Compound & Symmetry & Case & Functional & Remark & Result \\
\hline
titanium disilicide (TiSi$_2$) & Fddd & Y impurity, chemical potentials bounded by the elemental phases or spontaneous vacancy formation, competing compounds not considered & optB86b-vdW on r2SCAN geometries & the same calculation in r2SCAN missed its lab check; this route is in doubt & Ti-rich equilibrium activation enthalpy of diffusion via V_Ti, with its most stable site as the zero of energy 8.07 eV; activation energy for Ti-vacancy-mediated diffusion at equilibrium under Si-rich conditions, referenced to the most stable site 5.74 eV \\
cubic diamond (carbon) & - & V$_{C}$-H$_{i}$ associate, spin magnetic moments of 1 and 2 μB in charge states 0 and -1, respectively & r²SCAN & may be a broken-symmetry spin state; such values missed their lab check & lattice relaxation energy in charge state 0, starting from the relaxed structure of charge state -1 0.10 eV; electron–phonon coupling strength (Huang–Rhys factor) in charge state 0, from the geometry of charge state -1 1.2; effective mode energy in charge state 0, one-dimensional 0/-1 configuration coordinate 88 meV; lattice relaxation energy in charge state -1, starting from the relaxed structure of charge state 0 0.10 eV; electron–phonon coupling strength (Huang–Rhys factor) in charge state -1, from the geometry of charge state 0 1.1; effective mode energy in charge state -1, one-dimensional 0/-1 configuration coordinate 86 meV \\
gas-phase ion-pair formation e⁻ + AlCl(NMe2) → AlCl⁻ + NMe2⁺ (rearranged) + e⁻ & - & - & B2GP-PLYP-D3(BJ)//ωB97X-D3(BJ) & not checked against measurements & thermochemical onset at 0 K 7.60 eV \\
the gas-phase ion-pair formation e⁻ + Hf(NMe2)(OH) → Hf(OH)⁻ + NMe2⁺ (rearranged) + e⁻ & - & - & ωB97M-V//ωB97X-D3(BJ) & not checked against measurements; an electronic state is unsure & thermochemical onset at 0 K 9.76 eV \\
aluminium nitride (AlN) & P6$_3$mc & substitutional O on the N site at a perfect basal ⟨a⟩ screw dislocation, Burgers vector 1/3⟨11-20⟩, line along ⟨11-20⟩, core structure: shuffle set, in the middle of a six-membered ring, one defect per 12.4 Å of line & r²SCAN & not checked against measurements & charge transition level ε(+1/0) at the dislocation core, relative to the bulk VBM 3.35 eV; charge transition level ε(0/-1) at the dislocation core, relative to the bulk VBM 3.65 eV; bulk defect level (+1/-1) above E$_v$ 4.62 eV \\
α-Al2O3 & R-3c & Ni on Al's site, charge 0, spin 1/2, about C1 symmetry, nucleus: O with 3 Al at 1.83 to 1.93 Å and 1 Ni at 1.96 Å, 1.96 Å from the atom with the most spin & DD-PBE0 on HSE06 geometries & - & a$_{iso}$(¹⁷O) -46.0 MHz; anisotropic part b of the ¹⁷O hyperfine interaction (A∥ = a$_{iso}$ + 2b) -10.6 MHz; ¹⁷O quadrupole coupling constant 2.86 MHz; net unpaired spin inside the atomic Voronoi polyhedron 0.054 electrons \\
gaseous HBr & - & name: hydrogen bromide & binary-encounter-Bethe (BEB) theory on Hartree-Fock orbitals with an ωB97M-V threshold & this method missed its lab check & maximum total electron-impact ionization cross section 4.60 Å² \\
glassy Hf$_2$Si$_2$O$_5$N$_2$ & - & reaction Si-O + H2 → Si-H + H-O of one molecule with one Si-O bond, minimum from a search over such bonds & rev-vdW-DF2 on r2SCAN+rVV10 geometries & the same calculation in r2SCAN+rVV10 missed its lab check on reaction energies; a learned potential made the glass; the search is unsure in glasses with a metal & ΔE$_r$ with respect to the isolated gas molecule and the empty glass host (exothermic if < 0) 0.02 eV \\